First-principles data

HfZrNb2N4 [P3m1], W substituting for Nb (site 1 of 2), 1 in 8
functional: DFT-HSE06
density of states within about 0.4 eV of the Fermi level: 0.188 states/eV per atom

T′-lanthanum cuprate [No. 139], Se replacing Cu, substitution level 1/5
functional: DFT-HSE06
density of states within about 0.4 eV of the Fermi level: 0.091 states/eV per atom

RuIrO4 [No. 65], F replacing O (next to 2 Ir and 1 Ru), substitution level 1/16
functional: DFT-r2SCAN
substitution energy: -0.16 eV

Co2NiAg [P4mm], (110) surface, 3.7 Å film
functional: AM05
density of states within about 0.2 eV of the Fermi level: 1.210 states/eV per atom
spin polarisation near the Fermi level: -67.22 %
largest spin moment on one atom: 1.836 μB

Mg5Y [R32], neutral C interstitial, 24-atom cell
functional: DFT (LDA)
density of states within about 0.4 eV of the Fermi level: 0.543 states/eV per atom

Ba2YO3F (100) [No. 129], 4.3 Å slab
functional: TM
computed smallest direct gap: 2.437 eV

wolframite-type scandium tantalate, Br replacing O (next to 2 Sc and 1 Ta), substitution level 1/16
functional: DFT-r2SCAN
remark: doubtful: differences from other cells or methods may come from unequal k-meshes, smearings or other settings
largest spin moment on one atom: 0.275 μB

KNiAu3C6N6 [No. 149], neutral interstitial H atom, 34-atom host supercell, chemical potentials taken from the elemental phases
functional: DFT-HSE06
remark: doubtful: it includes the strain energy of another functional's geometry
defect formation energy: 1.64 eV